We ran PBEsol on MgHg2Zn3Te6 (magnesium mercury zinc telluride) (space group P3m1) and found that its lowest ω_opt(Γ) (< 0 if imaginary) is 16.56 1/cm. We ran LDA on O1-nickel dioxide (-0.8% uniaxial strain along [1-100]) (remark: doubtful: it relaxed to a cell whose proportions differ from the given one's by over 8%) and found that its lowest ω_opt(Γ) (< 0 if imaginary) is 512.3 1/cm. When Ti2AgPdGa2 (space group P-6m2) (at 12 GPa) is calculated with HSE06, the lowest ω_opt(Γ) (< 0 if imaginary) is 82.63 1/cm. We ran HSE06 on CsAuF6 (cesium hexafluoroaurate) (space group R-3m) (-1% biaxial strain in the (0001) plane) and found that its lowest ω_opt(Γ) (< 0 if imaginary) is -26.29 1/cm. When CdCo2P2 (space group I4/mmm) (+1.5% biaxial strain in the (100) plane, other dimensions held) is calculated with MACE-MPA-0 (machine-learned potential), the lowest ω_opt(Γ) (< 0 if imaginary) is 102.3 1/cm. When Mg2Zn3Se5 (space group I-4m2) is calculated with PET-OMAD-S (machine-learned potential), the lowest ω_opt(Γ) (< 0 if imaginary) is 40.90 1/cm. We ran r2SCAN on Zn6TiO8 (zinc titanium oxide) (space group Fm-3m) (-0.75% uniaxial strain along [111]) and found that its lowest ω_opt(Γ) (< 0 if imaginary) is 64.06 1/cm, its direction-averaged optical dielectric constant is 4.704, its isotropically averaged refractive index n(λ → ∞) is 2.169 and its linear birefringence (e-ray index minus o-ray index) is -0.008. We ran HSE06 on Ba2LaNbO6 (space group I4/m) (+1.6% uniaxial strain along [100], other dimensions held) and found that its lowest ω_opt(Γ) (< 0 if imaginary) is -67.16 1/cm. When ScZrP2 (scandium zirconium phosphide) (space group P4/mmm) is calculated with PBEsol, the lowest ω_opt(Γ) (< 0 if imaginary) is 139.3 1/cm, the phonon contribution to the basal-plane electrical resistivity at 300 K is 18.60 uOhm cm, the phonon-limited resistivity along the c axis at 300 K is 14.80 uOhm cm, the EPC constant λ is 0.354 and the mean free path of electrons at 300 K is 8.167 nm. When B2 iron monosilicide (-1% biaxial strain in the (111) plane) is calculated with HSE06, the lowest ω_opt(Γ) (< 0 if imaginary) is 299.9 1/cm. We ran r2SCAN on Ba2CdH6 (barium cadmium hydride) (space group P-3m1) and found that its lowest ω_opt(Γ) (< 0 if imaginary) is 80.94 1/cm, its direction-averaged optical dielectric constant is 5.149 and its isotropically averaged refractive index n(λ → ∞) is 2.269. When Hg2SeTe (space group P3m1) (+2.25% uniaxial strain along [1-100], other dimensions held) is calculated with PET-OMAD-S (machine-learned potential), the lowest ω_opt(Γ) (< 0 if imaginary) is 15.02 1/cm. We ran r2SCAN on RbKCd2As2 (rubidium potassium cadmium arsenide) (space group P-3m1) and found that its lowest ω_opt(Γ) (< 0 if imaginary) is 40.04 1/cm. When Ti8Si5C (space group I-4) is calculated with r2SCAN, the lowest ω_opt(Γ) (< 0 if imaginary) is 112.1 1/cm. We ran r2SCAN on KBiIn2I5Cl (space group P1) and found that its lowest ω_opt(Γ) (< 0 if imaginary) is 28.44 1/cm. We ran r2SCAN on CaMgSe2 (space group R-3m) and found that its lowest ω_opt(Γ) (< 0 if imaginary) is 116.5 1/cm, its lattice thermal conductivity (κxx + κyy + κzz)/3 at 300 K is 5.746 W/(m·K), its phonon thermal conductivity perpendicular to the c-axis at 300 K is 5.365 W/(m·K), its phonon thermal conductivity along the c-axis at 300 K is 6.507 W/(m·K) and its average lattice thermal conductivity of the isotopically pure crystal at 300 K is 6.016 W/(m·K). We ran r2SCAN on Fr5CuO2Te (space group P4/mmm) and found that its lowest ω_opt(Γ) (< 0 if imaginary) is 25.88 1/cm. We ran r2SCAN on Ti3GaC (space group Cmcm) (-1.6% uniaxial strain along [001]) and found that its lowest ω_opt(Γ) (< 0 if imaginary) is 140.2 1/cm. When In2C3N6 (space group C2/m) (+3% uniaxial strain along [100]) is calculated with HSE06, the lowest ω_opt(Γ) (< 0 if imaginary) is -68.06 1/cm. When GaAl2As3 (gallium aluminum arsenide) (space group P3m1) (+2.4% biaxial strain in the (11-20) plane) is calculated with PBEsol, the lowest ω_opt(Γ) (< 0 if imaginary) is 59.52 1/cm, the lattice thermal conductivity (κxx + κyy + κzz)/3 at 300 K is 31.65 W/(m·K), the phonon thermal conductivity perpendicular to the c-axis at 300 K is 35.62 W/(m·K), the phonon thermal conductivity along the c-axis at 300 K is 23.71 W/(m·K) and the average lattice thermal conductivity of the isotopically pure crystal at 300 K is 31.95 W/(m·K). We ran PBEsol on PtRu3 intermetallic (space group Pm-3m) and found that its lowest ω_opt(Γ) (< 0 if imaginary) is 135.7 1/cm. When Ta2Si (ditantalum silicide) (space group I4/mcm) (-1.5% biaxial strain in the (001) plane) is calculated with PET-OMAD-S (machine-learned potential), the lowest ω_opt(Γ) (< 0 if imaginary) is 85.61 1/cm. When Cs2PtCl6 (cesium chloroplatinate) (space group Fm-3m) is calculated with PBEsol, the lowest ω_opt(Γ) (< 0 if imaginary) is 49.64 1/cm. We ran r2SCAN on ZnCdSn2P2As2 (space group C2) (+3% uniaxial strain along [001], other dimensions held) and found that its lowest ω_opt(Γ) (< 0 if imaginary) is 63.67 1/cm. When RbCsMgBrCl3 (space group I4mm) (+1% biaxial strain in the (001) plane) is calculated with PBEsol, the lowest ω_opt(Γ) (< 0 if imaginary) is 46.32 1/cm. When Lu6NbO12 (lutetium niobium oxide) (space group R-3) is calculated with r2SCAN, the lowest ω_opt(Γ) (< 0 if imaginary) is 87.56 1/cm. We ran r2SCAN on MgAl2TiO6 (magnesium aluminum titanium oxide) (space group R3) and found that its lowest ω_opt(Γ) (< 0 if imaginary) is 248.9 1/cm. We ran r2SCAN on BaSeI (space group Immm) (on the lattice of BaTeI) and found that its lowest ω_opt(Γ) (< 0 if imaginary) is 40.06 1/cm. We ran HSE03 on ScGa2 intermetallic (space group P6/mmm) and found that its lowest ω_opt(Γ) (< 0 if imaginary) is 66.82 1/cm. When Sr2Se3 (space group I41md) (at 2 GPa) is calculated with r2SCAN, the lowest ω_opt(Γ) (< 0 if imaginary) is 23.25 1/cm. When SnTeS4 (space group C2/m) is calculated with PET-OMAD-S+D3(BJ) (machine-learned potential), the lowest ω_opt(Γ) (< 0 if imaginary) is 65.42 1/cm. When Cd2Hg2ZnSe5 (cadmium mercury zinc selenide) (space group Cm) (-0.75% biaxial strain in the (001) plane) is calculated with PBEsol, the lowest ω_opt(Γ) (< 0 if imaginary) is 21.72 1/cm.